Li2LuIn (space group Fm-3m), (110) surface, 9.6 Å film
functional: SevenNet-l3i5 (machine-learned potential)
specific surface energy: 0.53 J/m^2

MgZrRuIn(110) (space group P4mm), 11.6 Å thick
functional: PET-OMat-S (machine-learned potential)
specific surface energy: 1.28 J/m^2